Task: estimate the HSE06+D3(BJ) result for an O vacancy near the interface of amorphous HfO2 on monolayer WS2 (3.2 Å into the amorphous HfO2 from interface 1, at a site bonded to 3 Hf) (remark: one site in one model; shallow levels aren't counted; a lower structure may be missing).
Answer: stable charge with the Fermi level at the VBM of monolayer WS2 2 e and stable charge with the Fermi level at the CBM of monolayer WS2 1 e